{"formula": "non-polar orthorhombic (Pbcn) HfO2 with Sr on 6.25% of the cation sites and compensating vacancies on 3.12% of the O sites, with the dopants filling adjacent cation planes in turn, normal to the polar phase's c axis", "case": "fully relaxed Hf30Sr2O62 supercell", "xc": "r²SCAN+rVV10", "volume/cation [Å³]": 36.50}
{"formula": "tetragonal (P42/nmc) ZrO2 with Ho on 6.25% of the cation sites and compensating vacancies on 1.56% of the O sites", "case": "stress-free, one quasi-random Zr30Ho2O63 cell", "xc": "r²SCAN+rVV10", "volume/cation [Å³]": 33.70}
{"formula": "La-doped polar orthorhombic HfO2 (Pca2₁) with La on 6.25% of cation sites and charge-compensating vacancies on 1.56% of O sites", "case": "(111) film with ε_xx = ε_yy = -3% in the film plane, one Hf30La2O63 SQS supercell, homogeneous reversal, former spacer layers carrying the polarization afterwards and former polar layers acting as spacers", "xc": "r²SCAN+rVV10", "V‡ per cation site [Å³]": 33.19, "theoretical energy band gap (at the transition state) [eV]": 4.05}
{"formula": "orthorhombic antipolar ZrO2 (space group No. 61, Pbca) containing scandium on 12.5% of its cation sites and charge-balancing oxygen vacancies on 3.12% of its O sites", "case": "on a (001) polar-phase template at 0% epitaxial strain, in its own energetically favored orientation, one Zr28Sc4O62 quasirandom configuration", "xc": "r²SCAN+rVV10", "volume/cation [Å³]": 33.75, "(σ_xx + σ_yy)/2 with z along the plane normal, tensile positive [GPa]": 1.6}
{"formula": "polar orthorhombic (Pca21) ZrO2 with Sn on 6.25% of the cation sites", "case": "(111) layer under equibiaxial strain of 0%, one Zr30Sn2O64 special quasi-random cell, domain-wall-free switching through Pbcm with oxygen displaced across the cation layers", "xc": "r²SCAN+rVV10", "V‡ per cation site [Å³]": 33.29, "theoretical energy band gap (at the transition state) [eV]": 4.33}
{"formula": "polar orthorhombic (Pca21) HfO2 with Sc on 6.25% of the cation sites and compensating vacancies on 1.56% of the O sites", "case": "clamped to the polar phase's (001) plane at 0% biaxial strain, in its own lowest orientation, one quasi-random Hf30Sc2O63 cell", "xc": "r²SCAN+rVV10", "volume/cation [Å³]": 33.14, "(σ_xx + σ_yy)/2 with z along the plane normal, tensile positive [GPa]": 0.1}
{"formula": "wurtzite-structure AlN with 6.25% anion-site occupancy by oxygen and 2.08% charge-compensating metal-site vacancies", "case": "(0001) film at -3% biaxial strain, Al47N45O3 cell, uniform polarization reversal through the layered hexagonal structure", "xc": "r²SCAN+rVV10", "V‡ per cation site [Å³]": 17.96, "c/a (TS)": 1.520, "theoretical energy band gap (at the transition state) [eV]": 4.41}
{"formula": "wurtzite AlN with Mg on 8.33% of the cation sites and Ti on 8.33% of the cation sites", "case": "(0001) film at +3% biaxial strain, one quasi-random Al40Mg4Ti4N48 cell, lowest unconstrained path found for polarization reversal in 48 formula units", "xc": "r²SCAN+rVV10", "V‡ per cation site [Å³]": 22.14, "c/a (TS)": 1.501, "theoretical energy band gap (at the transition state) [eV]": 1.89}
{"formula": "AlN in the flat-layer P6_3/mmc-type hexagonal structure (planarity imposed), with Ca on 12.5% and Sn on 12.5% of cation sites", "case": "σ = 0, single SQS configuration, Al36Ca6Sn6N48", "xc": "r²SCAN+rVV10", "volume/cation [Å³]": 22.10, "axial ratio c/a": 1.278}
{"formula": "zinc blende Zn0.67Mg0.33O with uncompensated vacancies on 4.17% of the O sites", "case": "σ = 0, single SQS configuration, Zn32Mg16O46", "xc": "r²SCAN+rVV10", "volume/cation [Å³]": 22.98}
{"formula": "antipolar orthorhombic (Pbca) Hf0.5Zr0.5O2 with Al on 6.25% of the cation sites and Ta on 6.25% of the cation sites", "case": "clamped to the polar phase's (001) plane at 0% biaxial strain, in its own lowest orientation, one quasi-random Hf14Zr14Al2Ta2O64 cell", "xc": "r²SCAN+rVV10", "volume/cation [Å³]": 32.64, "(σ_xx + σ_yy)/2 with z along the plane normal, tensile positive [GPa]": 0.2}
{"formula": "polar o-phase (Pca21) HfO2 containing uncompensated O vacancies at a site concentration of 3.12%", "case": "biaxially strained (-2%) (001) film, Hf32O62 cell, single-domain reversal with O anions crossing the cation planes, through the Pbcm structure", "xc": "r²SCAN+rVV10", "V‡ per cation site [Å³]": 31.62, "theoretical energy band gap (at the transition state) [eV]": 2.11}
{"formula": "polar orthorhombic (Pca21) HfO2 with Ce on 12.5% of the cation sites", "case": "(001) film, biaxial strain ε = +2%, one Hf28Ce4O64 quasirandom cell, lowest-lying unconstrained +P to −P path found, 32 f.u.", "xc": "r²SCAN+rVV10", "V‡ per cation site [Å³]": 35.31, "theoretical energy band gap (at the transition state) [eV]": 2.25}
{"formula": "rock salt GaN with Zn on 16.7% of the cation sites and Sn on 16.7% of the cation sites", "case": "stress-free, one quasi-random Ga32Zn8Sn8N48 cell", "xc": "r²SCAN+rVV10", "volume/cation [Å³]": 19.93}
{"formula": "wurtzite Zn0.67Mg0.33O with Ca on 8.33% of the cation sites", "case": "stress-free, one quasi-random Zn28Mg16Ca4O48 cell, lowest unconstrained path found for polarization reversal in 48 formula units", "xc": "r²SCAN+rVV10", "V‡ per cation site [Å³]": 23.29, "c/a (TS)": 1.326, "theoretical energy band gap (at the transition state) [eV]": 2.22}
{"formula": "yttrium-doped wurtzite AlN (33.3% of cation sites)", "case": "(0001) layer under equibiaxial strain of -2%, one Al32Y16N48 special quasi-random cell, domain-wall-free polarity inversion through the h-BN-like layered structure", "xc": "r²SCAN+rVV10", "V‡ per cation site [Å³]": 24.17, "c/a (TS)": 1.584, "theoretical energy band gap (at the transition state) [eV]": 2.49}
{"formula": "non-polar orthorhombic (Pbcn) Hf0.5Zr0.5O2 with Zn on 6.25% of the cation sites and W on 6.25% of the cation sites", "case": "stress-free, one quasi-random Hf14Zr14Zn2W2O64 cell", "xc": "r²SCAN+rVV10", "volume/cation [Å³]": 36.20}
{"formula": "Al-doped polar orthorhombic Hf0.75Zr0.25O2 (Pca2₁) with Al on 6.25% of cation sites and charge-compensating vacancies on 1.56% of O sites", "case": "unstressed, one Hf23Zr7Al2O63 SQS, uniform polarization inversion, SA-type oxygen displacement across the cation planes, Pbcm structure on the path", "xc": "r²SCAN+rVV10", "V‡ per cation site [Å³]": 32.20, "theoretical energy band gap (at the transition state) [eV]": 3.78}
{"formula": "polar orthorhombic (Pca21) Hf0.5Zr0.5O2 with Al on 3.12% of the cation sites, Sc on 3.12% of the cation sites and compensating vacancies on 1.56% of the O sites", "case": "stress-free, one quasi-random Hf15Zr15AlScO63 cell, uniform polarization reversal with the polar and spacer layers swapping roles", "xc": "r²SCAN+rVV10", "remark": "another path to the same state is lower", "V‡ per cation site [Å³]": 35.55, "theoretical energy band gap (at the transition state) [eV]": 4.32}
{"formula": "wurtzite AlN with Mg on 6.25% of the cation sites and Mo on 2.08% of the cation sites", "case": "stress-free, one quasi-random Al44Mg3MoN48 cell, lowest unconstrained path found for polarization reversal in 48 formula units", "xc": "r²SCAN+rVV10", "V‡ per cation site [Å³]": 21.52, "c/a (TS)": 1.605, "theoretical energy band gap (at the transition state) [eV]": 1.52}
{"formula": "tetragonal (P42/nmc) Hf0.5Zr0.5O2 with Sc on 9.38% of the cation sites and V on 9.38% of the cation sites", "case": "stress-free, one quasi-random Hf13Zr13Sc3V3O64 cell", "xc": "r²SCAN+rVV10", "volume/cation [Å³]": 33.17}
{"formula": "Lu-doped layered hexagonal GaN (33.3% of cation sites, layers held flat)", "case": "pinned to the wurtzite polymorph's (0001) surface mesh, biaxial in-plane strain of +3%, cation disorder from a single Ga32Lu16N48 SQS", "xc": "r²SCAN+rVV10", "volume/cation [Å³]": 24.70, "axial ratio c/a": 1.379, "(σ_xx + σ_yy)/2 with z along the plane normal, tensile positive [GPa]": -4.7}
{"formula": "Al0.67Sc0.33N (wurtzite, anion-site occupancy: C 4.17%, O 4.17%)", "case": "zero stress, single Al32Sc16C2N44O2 SQS, homogeneous polarization switching via the nonpolar h-BN-like phase", "xc": "r²SCAN+rVV10", "V‡ per cation site [Å³]": 22.00, "c/a (TS)": 1.276, "theoretical energy band gap (at the transition state) [eV]": 1.54}
{"formula": "GaN in the flat-layer P6_3/mmc-type hexagonal structure (planarity imposed), with Zn on 16.7% and Ti on 16.7% of cation sites", "case": "pinned to the wurtzite polymorph's (0001) surface mesh, biaxial in-plane strain of -2%, cation disorder from a single Ga32Zn8Ti8N48 SQS", "xc": "r²SCAN+rVV10", "volume/cation [Å³]": 22.24, "axial ratio c/a": 1.651, "(σ_xx + σ_yy)/2 with z along the plane normal, tensile positive [GPa]": -26.9}